Crystal; Space group; Case; Theory; Result
Fe₃PtPd₂Ni₂; Cm; -; PBEsol; "unit-cell parameter a 5.196 Å; b lattice parameter 14.76 Å; cell length c 2.632 Å"
Sc₃PdGa₅; P6̄2m; lead dopant on a gallium site (Pb_Ga) (12-fold site), dopant: Pb, 10%; r2SCAN+SOC; DOS within ~0.4 eV of EF 0.332 states/eV per atom
V₄AuSiC₂; P6̄m2; -; r2SCAN; E_form -0.5 eV atom⁻¹
(112̄0) AlGeO₃ surface; P3̄1m; film 7.3 angstroms in thickness; r2SCAN+D3(BJ)-ATM; surface energy 1.7 J m-2